Calculated properties

PdCu in Pm-3m, cubic, in shear on (110) along [1-11], other stresses relaxed / GGA-PBEsol (remark: so low a stress is rough, and there may be a later peak) / τ_true(γ = 1.4%): 0.35 GPa / τ_true(γ = 3.5%): 0.80 GPa